DFT results

Task: estimate the transition-state theory on r2SCAN+rVV10 result for the reaction N-H* + Ru(EtCp)(NC4H4) → N-Ru(EtCp)* + pyrrole (Ru(EtCp)(NC4H4) = (ethylcyclopentadienyl)(pyrrolyl)ruthenium) at a full inhibitor layer of acetylacetone (enol) (bound by Hacac + NH2* → C5H7O2* + NH3; 3.4 per nm²) on a-Si3N4 with 4.3 NH2/nm² and 4.3 NH/nm² (10 Pa gas pressure, 1.16 nm² cell) (remark: not checked against measurements; from a constrained structure, not a true saddle; its edge-sharing tetrahedra may be unusually reactive; one patch of a glass that a learned potential made; the final products' energy is unknown; the slab has a lower form; with estimated vibrations).
Answer: log10 of the net rate per site in s⁻¹, ignoring competing reactions (150 °C) -63.3, log10 of the net rate per site in s⁻¹, ignoring competing reactions (250 °C) -51.6 and log10 of the net rate per site in s⁻¹, ignoring competing reactions (350 °C) -43.6

Q: What does transition-state theory on r2SCAN+rVV10 give for the reaction Mo(C6H6)* + H2 → MoH(C6H6·H)* on Mo(C6H6)2-treated amorphous Al2O3 (7.2 OH/nm², Mo(C6H6) adsorbed, C6H6 released) (10 Pa gas pressure, 1.11 nm² cell) (remark: not checked against measurements; a lower path may exist; one patch of a glass that a learned potential made; the precursor's own reaction is doubtful; the product can fall back, so it assumes a further step that takes 1 s; the slab has a lower form; with estimated vibrations)?
A: The log10 of the net rate per site in s⁻¹, ignoring competing reactions (150 °C) is -13.0, the log10 of the net rate per site in s⁻¹, ignoring competing reactions (250 °C) is -12.6, the log10 of the net rate per site in s⁻¹, ignoring competing reactions (350 °C) is -12.4 and the log10 of the net rate per site in s⁻¹, ignoring competing reactions (450 °C) is -12.3.

Task: estimate the transition-state theory on ωB97M-V//r2SCAN+rVV10 result for the reaction O-H* + HfI4 → O-HfI3* + HI at a full inhibitor layer of (dimethylamino)trimethylsilane (bound by SiMe3(NMe2) + H* → SiC3H9* + C2H7N; 2.8 per nm²) on amorphous SiO2 with 4.1 OH per nm² (1.45 nm² cell, gas at 10 Pa) (remark: not checked against measurements; an unconfirmed saddle; one patch of a glass that a learned potential made; the slab has a lower form; with estimated vibrations).
Answer: log10 of the net rate per site in s⁻¹, ignoring competing reactions (150 °C) -15.7, log10 of the net rate per site in s⁻¹, ignoring competing reactions (250 °C) -12.9 and log10 of the net rate per site in s⁻¹, ignoring competing reactions (350 °C) -11.0

Q: What does transition-state theory on r2SCAN+rVV10 give for the reaction O-H* + Mo(MeCp)(CO)2(NO) → O-Mo(CO)2(NO)* + MeCpH (Mo(MeCp)(CO)2(NO) = dicarbonyl(methylcyclopentadienyl)(nitrosyl)molybdenum) on hydroxylated monoclinic ZrO2(-111), with 4.5 bridging OH per nm² (1.33 nm² cell, gas at 10 Pa) (remark: this method missed its lab check on sticking probabilities; with estimated vibrations)?
A: The log10 of the net rate per site in s⁻¹, ignoring competing reactions (150 °C) is -1.2, the log10 of the net rate per site in s⁻¹, ignoring competing reactions (250 °C) is -1.3, the log10 of the net rate per site in s⁻¹, ignoring competing reactions (350 °C) is -1.3 and the log10 of the net rate per site in s⁻¹, ignoring competing reactions (450 °C) is -1.4.

Q: What does transition-state theory on optB88-vdW//r2SCAN+rVV10 give for the reaction [C5H13O2Si]* + Mo(CO)6 → [C5H13O2Si]Mo(CO)5* + CO at a full inhibitor layer of trimethoxy(propyl)silane (bound by Si(nPr)(OMe)3 → SiC5H13O2* + CH2O* + ½ H2; 2.0 per nm²) on bare W(110) (1.48 nm² cell, gas at 10 Pa) (remark: not checked against measurements; an unconfirmed saddle; the separated products may be too high; with estimated vibrations)?
A: The log10 of the net rate per site in s⁻¹, ignoring competing reactions (150 °C) is -12.8, the log10 of the net rate per site in s⁻¹, ignoring competing reactions (250 °C) is -10.9 and the log10 of the net rate per site in s⁻¹, ignoring competing reactions (350 °C) is -9.5.

Task: estimate the transition-state theory on rev-vdW-DF2//r2SCAN+rVV10 result for the reaction O-[C3H9Si]* + MoO2Cl2 → O-MoOCl2(O[C3H9Si])* at a full inhibitor layer of (dimethylamino)trimethylsilane (bound by SiMe3(NMe2) + H* → SiC3H9* + C2H7N; 2.5 per nm²) on amorphous HfO2 surface with an OH density of 6.7 nm⁻² (10 Pa gas pressure, 1.19 nm² cell) (remark: not checked against measurements; an unconfirmed saddle; one patch of a glass that a learned potential made; the product can fall back, so it assumes a further step that takes 1 s; with estimated vibrations).
Answer: log10 of the net rate per site in s⁻¹, ignoring competing reactions (250 °C) -6.6, log10 of the net rate per site in s⁻¹, ignoring competing reactions (400 °C) -7.9 and log10 of the net rate per site in s⁻¹, ignoring competing reactions (550 °C) -9.0

Q: What does transition-state theory on rev-vdW-DF2//r2SCAN+rVV10 give for the reaction [C3H8N]* + HfCp(NMe2)3 → NMe2* + [C3H8N]Hf(C5H5)(NMe2)2* (HfCp(NMe2)3 = (cyclopentadienyl)tris(dimethylamido)hafnium) at a full inhibitor layer of trimethylamine (bound by NMe3 → C3H8N* + ½ H2; 3.2 per nm²) on clean (0001) facet of Ru (10 Pa gas pressure, 1.57 nm² cell) (remark: not checked against measurements; an unconfirmed saddle; the product can fall back, so it assumes a further step that takes 1 s; with estimated vibrations)?
A: The log10 of the net rate per site in s⁻¹, ignoring competing reactions (150 °C) is -29.2, the log10 of the net rate per site in s⁻¹, ignoring competing reactions (250 °C) is -27.6 and the log10 of the net rate per site in s⁻¹, ignoring competing reactions (350 °C) is -26.4.

Q: What does transition-state theory on rev-vdW-DF2//r2SCAN+rVV10 give for the reaction [C4H10O3P]* + Mo(cht)(CO)3 → [C4H10O3P]Mo(cht)(CO)2* + CO (Mo(cht)(CO)3 = tricarbonyl(cycloheptatriene)molybdenum) at a full inhibitor layer of butylphosphonic acid (bound by BuPO3H2 → PC4H10O3* + ½ H2; 5.6 per nm²), less one molecule per cell, on pristine TiN(100) (10 Pa gas pressure, 1.78 nm² cell) (remark: not checked against measurements; a higher saddle may lie on the way; a spectator ligand has slipped on or left its metal; its electronic state is in doubt; with estimated vibrations)?
A: The log10 of the net rate per site in s⁻¹, ignoring competing reactions (150 °C) is -43.1, the log10 of the net rate per site in s⁻¹, ignoring competing reactions (250 °C) is -35.5 and the log10 of the net rate per site in s⁻¹, ignoring competing reactions (350 °C) is -30.3.